Calculated properties

Calculations on NiPdAgIn (Pmmm, No. 47) with HSE (remark: doubtful) yield an avg. Fermi velocity v_F of 6.169 10⁵ m/s.
Calculations on Sr4P2ClBr (P2/m, No. 10) with DFT-LDA (remark: doubtful) yield an electron effective mass of 0.41 mₑ.
With r²SCAN, we obtain for WIrTiAl (F-43m, No. 216) (on the lattice of NbIrTiAl) a magnetic moment per atom of 0.46 μB per atom.
With r²SCAN, we obtain for Co2AgAl (P3m1, No. 156) (+1% uniaxial strain along [1-100]) a density of states N(E) averaged over approximately E_F ± 0.2 eV of 0.438 states/eV per atom, an avg. Fermi velocity v_F of 4.247 10⁵ m/s, a spin polarisation in the vicinity of the Fermi level of -36.02 %, a largest atomic spin magnetic moment of 2.084 Bohr magnetons, a strain energy of 0.557 meV atom⁻¹ and a σ (uniaxial, tension positive) of 1.492 GPa.